First-principles data

Calculations on GaN(0001) covered by Ho with r2SCAN yield an energy per unit interface area of -2.50 J/m2.
With r²SCAN with HSE06 band edges, we obtain for a Hf antisite on the Al site (Hf_{Al}) in Ca2Al2Hf2O9 in Pbcn a (3-/2-) CTL above the VBM of 6.51 eV and a (3-/2-) CTL below the CBM of 0.34 eV.
With r²SCAN+SOC, we obtain for beta-RbMnCl3·2H2O a manganese orbital moment m_orb for the [1 −0.55 0.77] spin direction of 0.005 μ_B and a manganese orbital moment m_orb for the [0.35 1 0.74] spin direction of 0.003 μ_B.
With HSE06+SOC, we obtain for scrutinyite (PbO2) a σ_c/τ (undoped, 300 K) of 0.028 ×10¹⁸ per Ω m s, a σ_c/τ (undoped, 600 K) of 0.80 ×10¹⁸ per Ω m s and a σ_c/τ (undoped, 900 K) of 3.0 ×10¹⁸ per Ω m s.
With r2SCAN, we obtain for TiTa2O6 in P-1 a net spin moment of 0.05 Bohr magnetons per atom.
Calculations on Li3IrO4 in C2/m with r2SCAN yield a V_zz(Ir) of 7.04 ×10²¹ V/m², an asymmetry parameter of the electric field gradient at Ir of 0.67, a magnitude of the Ir quadrupole coupling constant of 139 MHz and a highest NQR transition frequency for Ir of 74.4 MHz.
Calculations on Ag2MgAsS4 in I-4 with r2SCAN yield a longitudinal elastic wave velocity (v_l) of 4.03 km s⁻¹, a sound velocity v_T (shear mode) of 1.28 km s⁻¹, a mean sound velocity v_m of 1.45 km s⁻¹, a Debye temperature of 152 K and a minimum phonon thermal conductivity of 0.45 W/m·K.
Calculations on CrRu2Ir5 in Fmm2 with r²SCAN+SOC yield a MAE/V of 1.26 MJ/m³ and a magnetic anisotropy energy (MAE) of 0.87 meV per magnetic atom.
With r2SCAN, we obtain for Ra2BiF8 in Imm2 an atomic volume of 16.4 Å³ per atom.
With r2SCAN, we obtain for ordered CuInSe1.5S0.5 in C2 a one-dimensional r.m.s. amplitude of vibration of copper atoms at 298 K of 0.136 Å, a one-dimensional r.m.s. amplitude of vibration of indium atoms at 298 K of 0.110 Å, a one-dimensional r.m.s. amplitude of vibration of selenium atoms at 298 K of 0.104 Å and a one-dimensional r.m.s. amplitude of vibration of sulfur atoms at 298 K of 0.104 Å.
With r²SCAN with HSE06 band edges, we obtain for W on the Ta site (W_{Ta}) in NaBa3TaO6 in R-3c a (0/1+) CTL above the VBM of 3.96 eV, a (0/1+) CTL below the CBM of 0.96 eV, a (1-/0) CTL above the VBM of 4.38 eV, a (1-/0) CTL below the CBM of 0.55 eV, a (2-/1-) CTL above the VBM of 4.79 eV and a (2-/1-) CTL below the CBM of 0.13 eV.
Calculations on a film of tetragonal NbRu(101) on cubic BAs(100) with r²SCAN+rVV10 yield a minimum interfacial distance of 2.08 Å and an interfacial dipole shift of -0.29 eV.
Calculations on LuNb6Cl18 in R-3 with r²SCAN+rVV10 yield a net spin moment of 0.00 Bohr magnetons per atom.
Calculations on recoil-free γ-ray resonance absorption by gold-197 in BaPdAuSn2 in P4/nmm with r2SCAN yield a Mössbauer quadrupole splitting of gold of -0.15 mm/s, a V_zz(Au) of -1.41 ×10²¹ V/m² and an asymmetry parameter of the electric field gradient at Au of 0.00.
Calculations on Sb2SeS2 in C2/m with HSE06+SOC yield an intrinsic thermopower along the most conductive direction at 600 K of -318 μV/K and a Seebeck coefficient S of the undoped material at 600 K along the principal axis of lowest conductivity of -749 μV/K.
With r²SCAN+SOC, we obtain for p-type transport in RbSrPO4 in Pnma a maximum PF/τ at 600 K of 17 ×10¹⁰ W/(m K² s) and a maximum PF/τ at 900 K of 18 ×10¹⁰ W/(m K² s).